Calculated properties

Compound	Case	Theory	Remark	Result
adlayer of hfac on Al/Cu-terminated η2-CuAl(001) (axes b < c < a)	1.48 nm² cell, hfac: hexafluoroacetylacetonate	RPBE//rev-vdW-DF2	not checked against measurements; at best metastable in rev-vdW-DF2; a forced packing, past saturation	integral formation energy per adsorbate at 3.4 nm⁻² coverage, vs. H2O(g), CH4(g), HF(g) and H2(g) 11.47 eV
an adlayer of CH3C on Al-terminated NiAl(100)	1.0 nm² cell	rev-vdW-DF2	not checked against measurements; the surface itself rearranges	mean reaction energy per adsorbate for forming the adlayer from CH4(g) and H2(g), at 9.0 nm⁻² 2.18 eV
adlayer of ZrCp on Al-terminated D023-ZrAl3(110)	slab cell with a surface area of 2.45 nm²	rev-vdW-DF2	not checked against measurements; a forced packing, past saturation	E_form per adsorbate (mean, 4.9 nm⁻², reference states Zr(s), CH4(g), H2(g)) 4.57 eV
Cl adlayer on θ-CuAl2(101) (Al/Cu termination)	slab cell with a surface area of 1.41 nm²	RPBE//rev-vdW-DF2	not checked against measurements; the surface itself rearranges; at best metastable in rev-vdW-DF2; may be far too high, as forms that rebuild the surface were set aside	average formation energy per adsorbate at a coverage of 11.4 nm⁻², relative to gas-phase Cl2 -1.45 eV
P/Ni2Al3(10-11) adlayer system with atomic P on the Al termination	slab cell with a surface area of 1.21 nm²	r2SCAN+rVV10//rev-vdW-DF2	not checked against measurements	mean reaction energy per adsorbate for forming the adlayer from PH3(g) and H2(g), at 0.8 nm⁻² -2.25 eV; mean reaction energy per adsorbate for forming the adlayer from PH3(g) and H2(g), at 2.5 nm⁻² -2.22 eV; mean reaction energy per adsorbate for forming the adlayer from PH3(g) and H2(g), at 4.1 nm⁻² -2.15 eV; mean reaction energy per adsorbate for forming the adlayer from PH3(g) and H2(g), at 5.0 nm⁻² -1.81 eV; mean reaction energy per adsorbate for forming the adlayer from PH3(g) and H2(g), at 6.6 nm⁻² -1.31 eV; mean reaction energy per adsorbate for forming the adlayer from PH3(g) and H2(g), at 8.3 nm⁻² -1.07 eV
C5H4C2H5 adsorbate layer on the iridium (100) surface	slab cell with a surface area of 1.86 nm²	optB88-vdW//rev-vdW-DF2	not checked against measurements; a forced packing, past saturation	mean reaction energy per adsorbate for forming the adlayer from CH4(g) and H2(g), at 3.2 nm⁻² 4.89 eV; mean reaction energy per adsorbate for forming the adlayer from CH4(g) and H2(g), at 3.8 nm⁻² 5.40 eV
SiCl-covered Rh(100)	slab cell with a surface area of 1.16 nm²	optB88-vdW//rev-vdW-DF2	lies above a mixture of thinner and denser layers in rev-vdW-DF2	integral formation energy per adsorbate at 3.4 nm⁻² coverage, vs. SiH4(g), HCl(g) and H2(g) -3.55 eV; integral formation energy per adsorbate at 5.2 nm⁻² coverage, vs. SiH4(g), HCl(g) and H2(g) -3.59 eV